formula; space group; case; functional; result
BiO2; C2/c; +3% uniaxial strain along [001]; r²SCAN; "lowest Γ-point phonon frequency excluding acoustic modes (imaginary reported as negative) 56.91 1/cm; ε_∞ (isotropic average) 6.194; zero-frequency electronic refractive index (directional average) 2.489"
Cl4Ge; No. 121; -; SevenNet-l3i5+D3(BJ) (machine-learned potential); formation enthalpy -1.0 eV atom⁻¹